{"compound": "wurtzite gallium nitride", "system": "rhodium incorporated on the gallium sublattice, charge +1, spin 1/2, about C1 symmetry, nucleus: Ga with 4 N at 1.94 to 1.99 Å, 3.24 Å from the atom with the most spin", "method": "HSE06", "remark": "the isotropic part lacks core polarization", "principal ⁶⁹Ga hyperfine value (smallest in size) [MHz]": 23.0, "principal ⁶⁹Ga hyperfine value (middle in size) [MHz]": 23.6, "principal ⁶⁹Ga hyperfine value (largest in size) [MHz]": 30.5}